rMS-RPBEl run on ordered Hf₀.₅Zr₀.₅TiAs (No. 107), under an applied pressure of 5 GPa finished: volume per atom = 16.9 Å3/atom